Simulation summary

In4AsP2Sb (P-42m) by GFN1-xTB (tight binding) => volume 29 Å^3/atom